Computed values

Compound, Symmetry, Method, "⟨dNN⟩ (Sc site, 4-fold coordination) [angstrom]"
Cu₂HgSc₂S₅, #8, DFT (r2SCAN), 2.460
Ag₂ScAlS₂Te₂, #5, hybrid DFT (HSE06), 2.623
Lu₂ScNbO₇, #8, DFT (r2SCAN), 2.007
Ag4ScGaB2S8, C2, hybrid DFT (HSE06), 2.434
MgAgScSe₃, #8, DFT (r2SCAN), 2.576
SrSc₂O₄, #12, r2SCAN+D3(BJ), 2.083